First-principles data

Be2ZnO3 (Imm2)
functional: r2SCAN+rVV10
net magnetic moment μ: 0.00 μ_B/atom

Ac6Sb5F3 (P2/c)
functional: r2SCAN+rVV10
calculated density: 7.66 g/cm3
decomposition energy (negative if stable): 69 meV/atom
atomization energy per atom: 5.16 eV/atom